DFT results

Fr2RbBiH2F4 [No. 139]; DFT (PBEsol); volume 23.4 Å³/atom